1. AuAl2 (gold dialuminide) in Fm-3m: PBEsol on rescaled r2SCAN geometries (remark: not checked against measurements) bulk ballistic conductance per unit area along [001] at room temperature 0.742 ×10¹⁵ S/m²
2. OsSi (osmium monosilicide) in Pm-3m: RPBE on rescaled r2SCAN geometries (remark: not checked against measurements) bulk ballistic conductance per unit area along [110] at room temperature 0.481 ×10¹⁵ S/m²
3. Al2Sc in Fd-3m: r²SCAN (remark: not checked against measurements) bulk ballistic conductance per unit area along [01-1] at room temperature 0.544 ×10¹⁵ S/m²
4. TaC (tantalum(IV) carbide) in Fm-3m: RPBE on rescaled r2SCAN geometries (remark: not checked against measurements) bulk ballistic conductance per unit area along [110] at room temperature 1.06 ×10¹⁵ S/m²
5. Ti in P63/mmc: r²SCAN (remark: not checked against measurements) bulk ballistic conductance per unit area along [10-10] at room temperature 0.595 ×10¹⁵ S/m²
6. Al3Ir in P63/mmc: RPBE on rescaled r2SCAN geometries (remark: not checked against measurements) bulk ballistic conductance per unit area along [11-20] at room temperature 0.259 ×10¹⁵ S/m²